{"compound": "bare Mo(110)", "system": "ordered monolayer of the phosphonic acid C2H7O3P (R-PO(OH)2 → RPO3H* + ½ H2, R = ethyl), 4.77 molecules per nm², 1 per cell", "method": "rev-vdW-DF2", "remark": "not checked against measurements", "SAM formation energy per molecule vs the unfunctionalized surface and gas-phase precursor (negative if exothermic) [eV]": -2.94, "areal reaction energy ΔE/A (uncoated surface and gas as reference, ΔE < 0 favorable) [eV/nm²]": -14.0, "bare-surface work function Φ_0 [eV]": 4.85}
{"compound": "Si (elemental silicon)", "system": "chromium substitutional, neutral charge state, spin moment 2 μ_B, defect density 1×10²⁰ cm⁻³", "method": "r²SCAN + T-matrix and Boltzmann transport", "remark": "this method missed its lab check; leaves out scattering by the defect's spin or reorientation", "relative lowering of the 300 K lattice thermal conductivity [%]": 49, "1/κ_defective − 1/κ_pristine at room temperature [m K/kW]": 5.7}
{"compound": "breaking of the Si–O bond in the SiO2 model compound SiF3-OSiH3 by HF combined with HCl under aqueous conditions", "system": "explicit solvation by 3 extra waters, 1 molar etchant in preassociated form, associative channel", "method": "r²SCAN-D4/SMD//B3LYP-D4", "remark": "this method missed its lab check", "complexation free energy at 25 °C (reactant complex minus separated reactants) [kJ mol⁻¹]": 22.6, "Gibbs free energy of the first transition state (Si-F bond formation and H transfer) relative to the separated reactants at 25 °C [kJ mol⁻¹]": 34.0, "Gibbs free energy of the first intermediate (adduct) relative to the separated reactants at 25 °C [kJ mol⁻¹]": 23.9, "free energy of intermediate 2 (an adduct) with respect to the isolated reactants at 25 °C [kJ mol⁻¹]": 32.1, "ΔG(separated reactants → adduct IM3) at 25 °C [kJ mol⁻¹]": 16.8, "ΔG‡ of TS4 measured from the separated reactants at 25 °C (Si–O scission and H transfer) [kJ mol⁻¹]": 40.2}
{"compound": "methylated amorphous SiO2 (a model of SiOCH), with 2.8 Si-CH3 and 1.4 OH per nm²", "system": "reaction O-H* + Ru(C6H6)(chd) → O-Ru(C6H6)(chd·H)* (Ru(C6H6)(chd) = (benzene)(1,3-cyclohexadiene)ruthenium) at a full inhibitor layer of bis(dimethylamino)dimethylsilane (bound by SiMe2(NMe2)2 + H* → SiC4H12N* + C2H7N; 0.7 per nm²), 1.45 nm² cell, gas at 10 Pa", "method": "transition-state theory on ωB97M-V//r²SCAN+rVV10", "remark": "not checked against measurements; a spectator ligand has slipped on or left its metal; one patch of a glass that a learned potential made; the slab may have a lower form; with estimated vibrations", "log10(net TOF / s⁻¹) at 150 °C, without competing reactions": -22.8, "log10(net TOF / s⁻¹) at 250 °C, without competing reactions": -18.9, "log10(net TOF / s⁻¹) at 350 °C, without competing reactions": -16.3}
{"compound": "the gas-phase dissociative ionization e⁻ + LaCl2(OMe) → LaCl(OMe) + Cl⁺ + 2 e⁻", "method": "PBE0-D3(BJ)//ωB97X-D3(BJ)", "remark": "not checked against measurements", "E_th (thermochemical, 0 K) [eV]": 18.20}
{"compound": "gaseous RhCl2(NH2)⁻", "system": "doublet, anion of: amidodichlororhodium", "method": "r²SCAN-D4//ωB97X-D3(BJ)", "electronic energy of the S = 3/2 state relative to the S = 1/2 state [eV]": 0.47}
{"compound": "electron-induced dipolar dissociation of gaseous TaF2(NH2) into F⁻ and TaF(NH2)⁺", "method": "r²SCAN-D4//ωB97X-D3(BJ)", "remark": "not checked against measurements; a ground state's spin is unsure", "E_th (thermochemical, 0 K) [eV]": 10.35}
{"compound": "dication [V(OH)(H2O)5]²⁺ in water", "system": "octahedral triplet, two unpaired electrons", "method": "ωB97M-V/SMD//B3LYP-D4 with no outer waters", "highest occupied molecular orbital (HOMO) energy [eV]": -9.933, "LUMO level (possibly a diffuse orbital) [eV]": -0.239, "solvation free energy (continuum model) [kJ mol⁻¹]": -943.4, "dipole moment about the center of mass [D]": 6.07}
{"compound": "rhombohedral InGaZnO4 (R3m) with Sc substituting for 25% of the Zn (3.1×10²¹ dopants per cm³)", "system": "ordered uncharged dopants in a crystal with separate gallium and zinc layers, r2SCAN-optimized lattice of the undoped material, spin-orbit effects ignored", "method": "LAK on r²SCAN geometries", "remark": "not checked against measurements", "number of conduction-band electrons per donor": 1}
{"compound": "gas-phase dissociative electron attachment e⁻ + GeEtCl3 → GeCl3 + C2H5⁻", "method": "r²SCAN-D4//ωB97X-D3(BJ)", "remark": "not checked against measurements", "E_th (thermochemical, 0 K) [eV]": 3.37}
{"compound": "tricarbonyl(2,3-dimethylbutadiene)ruthenium adsorbed on TiN(111), with a full layer of O in the places of the next N", "system": "intact molecule, surface coverage 1.08 nm^-2", "method": "vdW-DF2", "remark": "not checked against measurements; an idealized termination", "adsorption energy (negative if bound) [eV]": -0.60}
{"compound": "Al/Nb co-substituted Pca2₁ HfO2 (Al on 12.5% of cation sites, Nb on 12.5% of cation sites)", "system": "zero pressure, single Hf24Al4Nb4O64 SQS realization, uniform (no nucleation or domain walls) switching through the tetragonal phase", "method": "PBEsol", "remark": "not checked against measurements; the tetragonal structure is distorted", "ferroelectric switching barrier [meV per formula unit]": 27.7, "relative energy of the reversed state (initial state = 0, dopants not redistributed) [meV per formula unit]": -8.5, "spontaneous polarization P_s (half the switched charge along c) [μC/cm2]": 37.7}
{"compound": "a shorted capacitor of wurtzite AlN (0001) between Ni-ended NiSi2(001) electrodes", "system": "8 cation planes thick, fluorite-type NiSi2 strained to fit the film, abrupt single-domain model", "method": "r²SCAN+rVV10", "remark": "not checked against measurements; an electrode reconstructed", "electric field across the film thickness (negative when opposing the polarisation) [MV/cm]": -4.2}
{"compound": "OH-terminated amorphous Al2O3 (7.2 OH nm⁻²)", "system": "N atom (bonded to H and 2 C, and to Al of the surface) of intact adsorbed HNEt2, at a coverage of 0.90/nm²", "method": "HSE06 ΔSCF on r²SCAN+rVV10 geometries", "remark": "one small patch, and a learned potential made the glass; the surface is metastable, as it has a lower form", "binding energy E_b of the nitrogen 1s level with respect to the vacuum level of the surface without adsorbates (calibrated to one measured line) [eV]": 405.74}
{"compound": "h-BN-like Al0.83Sc0.17N with 50% Ga substitution on the cation sublattice, layers constrained to be planar", "system": "zero stress, one Ga24Al16Sc8N48 special quasirandom structure (SQS)", "method": "r²SCAN+rVV10", "Q_Bader(Ga), mean [e]": 1.70, "Q_Bader(Al), mean [e]": 2.51, "Q_Bader(Sc), mean [e]": 1.89, "Q_Bader(N), mean [e]": -2.00}
{"compound": "clean (001) face of TiSi2 in the C54 structure", "system": "Pt atom (in C3H9Pt; bonded to 3 C, and to 2 Si and Ti of the surface) of reacted Pt(MeCp)Me3 (split into C3H9Pt (on Si and Ti) and C6H7 (on Ti)), at a coverage of 0.64/nm²", "method": "r²SCAN ΔSCF on r²SCAN+rVV10 geometries", "remark": "its lab check passed, but had no case like this; the thin slab distorts; the surface is metastable, as it has a lower form; its calibration, in a metal, may not carry over; other products may be lower; less sure for a transition metal in a compound", "binding energy of the Pt 4f7/2 photoemission line (zero at the Fermi level, calibrated using one measured line) [eV]": 73.09}
{"compound": "gaseous GaMe2(OAc)⁻", "system": "doublet, rearranged, anion of: (acetato)dimethylgallium", "method": "ωB97X-D3(BJ)", "remark": "the ion is at best metastable", "Hirshfeld charge q(Ga) [e]": 0.18, "Hirshfeld spin population on the Ga atom": 0.70}
{"compound": "In-Ga-Zn oxide (amorphous, 3:1:1 metal atomic ratio)", "system": "O atom (bonded to 2 In and 2 Zn; 2.60 Å from the defect) at interstitial H (charge +1; as a hydroxyl; nearest metals In at 2.5 Å, Zn at 2.6 Å, In at 2.8 Å, In at 2.8 Å and Zn at 2.8 Å)", "method": "r2SCAN", "remark": "such values missed their lab check; a learned potential made the glass; includes a lasting rearrangement of the glass", "electric quadrupole coupling constant C_Q of the O-17 nucleus [MHz]": 2.25, "quadrupolar asymmetry parameter η_Q": 0.64}
{"compound": "bare monoclinic HfO2(-111)", "system": "surface Hf atom (bonded to 6 O, and to F of the adsorbate; 1.2 Å below the adsorbate-free surface's top heavy atom) beside reacted hexafluoroacetylacetone (enol) (split into C5HF6O2 (on Hf) and H (on O)), coverage 0.76 per nm²", "method": "HSE06 ΔSCF on r²SCAN+rVV10 geometries", "remark": "its lab check passed, but had no case like this; its calibration, in a metal, may not carry over; other products may be lower; less sure for a transition metal in a compound", "binding energy E_b of the hafnium 4f7/2 level with respect to the vacuum level of the surface without adsorbates (calibrated to one measured line) [eV]": 21.85}
{"compound": "the gas-phase dissociation Si(SiCl3) → Si + SiCl3", "method": "B2GP-PLYP-D3(BJ)//ωB97X-D3(BJ)", "remark": "not checked against measurements", "D_0 [eV]": 2.69}
{"compound": "aqueous conversion of [Mn(NO3)(OH)(H2O)4] (octahedral, sextet, ligand bound by 1 O) to [Mn(NO3)(OH)(H2O)3] (octahedral, sextet, ligand bound by 2 O)", "system": "balanced by liquid water; ligand, in any protonation state: nitrate", "method": "PBE0-D3(BJ)/SMD//B3LYP-D4 with no outer waters", "remark": "not checked against measurements", "standard ΔG at 25 °C [kJ mol⁻¹]": -5.4}
{"compound": "Si(001) 2×1 surface with the first layer replaced by Ge, without co-adsorbates", "system": "reaction GeH2* → Ge* + H2(g) (elimination from an adsorbed fragment; the group's H leaves with one of its own H atoms) bridging the two atoms of one dimer (Ge and Ge), cell cross-section 2.36 nm² parallel to the surface", "method": "HSE06-D3(BJ)//r²SCAN+rVV10", "remark": "not checked against measurements; the surface rearranged as it relaxed", "barrier height [eV]": 1.09, "reverse barrier from the adsorbed products [eV]": 0.52}
{"compound": "beta-trisilicon tetranitride", "system": "iron interstitial, total magnetic moment 2 μB for q = -2 and 1 μB for q = -3", "method": "HSE06", "remark": "the same atoms are lower as another defect; may be a broken-symmetry spin state; such values missed their lab check", "structural relaxation energy of the q = -2 state from the atomic positions of the q = -3 state [eV]": 0.94, "Huang–Rhys factor in charge state -2, starting from the geometry of charge state -3": 22, "effective phonon energy at charge -2, -2/-3 configuration coordinate [meV]": 35, "structural relaxation energy of the q = -3 state from the atomic positions of the q = -2 state [eV]": 0.87, "Huang–Rhys factor in charge state -3, starting from the geometry of charge state -2": 19, "effective phonon energy at charge -3, -2/-3 configuration coordinate [meV]": 37}
{"compound": "monoclinic (P21/c) HfO2 with Al on 6.25% of the cation sites and Nb on 6.25% of the cation sites", "system": "clamped to the polar phase's (001) plane at 0% biaxial strain, in its own lowest orientation, one quasi-random Hf28Al2Nb2O64 cell", "method": "HSE06 on r²SCAN+rVV10 geometries", "remark": "not checked against measurements", "calculated bandgap energy (counting any defect levels) [eV]": 4.7}